{"compound": "a-InGaZnO4 (cooling rate 3 K/ps)", "system": "Zn atom (bonded to 4 O at 1.92 to 2.02 Å), sample 1, generated by quenching, no defect introduced", "method": "HSE06 on r²SCAN geometries", "remark": "such values missed their lab check; a learned potential made the glass", "⁶⁷Zn quadrupolar coupling constant C_Q [MHz]": 13.9}
{"compound": "amorphous In-Zn oxide (In:Zn = 1:3)", "system": "Zn atom (bonded to 4 O; 3.02 Å from the defect) at interstitial H (charge +1; as a hydroxyl; nearest metals Zn at 2.4 Å, Zn at 2.4 Å, Zn at 2.5 Å, Zn at 2.9 Å and Zn at 2.9 Å)", "method": "LAK on r²SCAN geometries", "remark": "such values missed their lab check; a learned potential made the glass", "⁶⁷Zn quadrupolar coupling constant C_Q [MHz]": 20.6}
{"compound": "amorphous phase of In-Ga-Zn-O with 1:1:4 cation stoichiometry", "system": "Zn atom (bonded to 3 O and 1 H; to 4 O without the defect; 1.77 Å from the defect) at an O vacancy holding one H (charge +1; as H on metal; the missing O was bonded to 1 In and 3 Zn; nearest metals Zn at 1.7 Å, Zn at 1.9 Å, In at 2.2 Å, Zn at 2.5 Å and Ga at 3.6 Å)", "method": "r2SCAN", "remark": "such values missed their lab check; a learned potential made the glass", "⁶⁷Zn quadrupolar coupling constant C_Q [MHz]": -19.1, "EFG asymmetry parameter η": 0.85}
{"compound": "amorphous phase of In-Ga-Zn-O with 1:1:2 cation stoichiometry", "system": "Zn atom (bonded to 4 O; 3.66 Å from the defect) at interstitial H (charge +1; as a hydroxyl; nearest metals Zn at 2.3 Å, In at 2.5 Å, Zn at 2.6 Å, In at 2.7 Å and Zn at 3.2 Å)", "method": "LAK on r²SCAN geometries", "remark": "such values missed their lab check; a learned potential made the glass", "⁶⁷Zn quadrupolar coupling constant C_Q [MHz]": 31.7}
{"compound": "amorphous phase of In-Ga-Zn-O with 1:3:2 cation stoichiometry", "system": "Zn atom (bonded to 5 O; to 4 O without the defect; 3.46 Å from the defect) at an O vacancy (charge +2; the missing O was bonded to 3 Ga; nearest metals Ga at 1.7 Å, Ga at 1.9 Å, Zn at 3.1 Å, Zn at 3.3 Å and Ga at 3.4 Å)", "method": "LAK on r²SCAN geometries", "remark": "such values missed their lab check; a learned potential made the glass; includes a lasting rearrangement of the glass", "⁶⁷Zn quadrupolar coupling constant C_Q [MHz]": -19.3}
{"compound": "amorphous phase of In-Ga-Zn-O with 1:3:6 cation stoichiometry", "system": "Zn atom (bonded to 3 O and 1 H; to 4 O without the defect; 2.15 Å from the defect) at an O vacancy holding two H (charge +2; as one H on metal and a hydroxyl; the missing O was bonded to 1 In, 1 Ga and 2 Zn; nearest metals Ga at 1.9 Å, Zn at 2.0 Å, Zn at 2.2 Å, In at 3.1 Å and Ga at 3.5 Å)", "method": "LAK on r²SCAN geometries", "remark": "such values missed their lab check; a learned potential made the glass", "⁶⁷Zn quadrupolar coupling constant C_Q [MHz]": 45.9}